Calculated properties

[r²SCAN molecular dynamics] fluorinated monoclinic HfO2(-111) with 18.3 × 10¹⁴ F atoms/cm², one impact of a neutral 25 eV H atom, incident along the normal, on a line that passes 1.14 Å from F 1.0 Å above the top and 1.30 Å from Hf 0.5 Å below the top, slab at 0 K, depths below the host's highest atom, negative above it (remark: the slab is thin for this impact; one trajectory, not a mean): projectile depth in the 5.7 fs snapshot = 0.23 Å, projectile depth in the 6.7 fs snapshot = 0.84 Å, projectile depth in the 14.8 fs snapshot = 4.89 Å, projectile depth in the 25.5 fs snapshot = 5.24 Å, projectile depth in the 30.4 fs snapshot = 4.99 Å, projectile depth in the 34.3 fs snapshot = 6.68 Å
[HISS] 4H-silicon carbide (space group P63mc), interstitial Rh (Rh_i), net spin 1 μB at charge +2 and 2 μB at charge +1 (remark: the spin is unsure; such values missed their lab check): emission bandwidth at 0 K for electron capture by a center of charge +2 = 0.39 eV
[r²SCAN+rVV10] zinc substituting for gallium at the 180-degree domain wall on (10-10) in wurtzite GaN, the zigzag inversion boundary IDB*, charge -1, one defect per 99 Å² of wall, wall moving held flat (remark: not checked against measurements; uncorrected for its images' field, which can attract the wall): Ea for the wall step through the defect, easier direction = 3.404 eV, domain-wall step barrier through the defect, harder direction = 3.593 eV, overall energy barrier for the domain wall to pass the defect, easier direction = 3.572 eV, ΔE_barrier for the DW to pass the defect, overall, harder direction = 3.593 eV
[RPBE on rescaled PBEsol geometries] Rh (space group Fm-3m), (223) surface, unreconstructed, vicinal to (111) (remark: not checked against measurements): specific surface energy = 2.01 J m⁻²
[optB88-vdW//PBE0-D3(BJ)] gas-phase reaction Mo2Cl8 → 2 MoCl4 (remark: not checked against measurements; a ground state's spin is unsure): enthalpy change of dissociation at 298 K = 41.4 kJ mol⁻¹
[PBEsol] single Mo adatom on Pt(1 ML, pseudomorphic)/W(110) (remark: not checked against measurements; functionals disagree on its spin; the added element's arrangement is assumed): Ea for hopping along the fast-diffusion direction = 1.038 eV, adatom–surface atom exchange barrier, Eex = 0.601 eV
[harmonic transition-state theory on rev-vdW-DF2] the reaction SiH2* → SiH* + H* on Co/Si-terminated CoSi(100) precovered with 12.8 Si per nm², 1.17 nm² cell (remark: this method missed its lab check on clean surfaces' barriers; the surface itself rearranges): log10(k1/s⁻¹), forward step, T = 200 °C = 4.5, log10(k1/s⁻¹), forward step, T = 300 °C = 5.9, log10(k1/s⁻¹), forward step, T = 400 °C = 7.0
[a collision-limit estimate on r²SCAN-D4//PBE0-D3(BJ)] the gas-phase reaction SEt2 → SEt + Et (remark: not checked against measurements): log10 of the upper limit to the high-pressure-limit rate constant (s⁻¹) at 200 °C = -10.1, log10 of the upper limit to the high-pressure-limit rate constant (s⁻¹) at 300 °C = -4.8, log10 of the upper limit to the high-pressure-limit rate constant (s⁻¹) at 400 °C = -1.1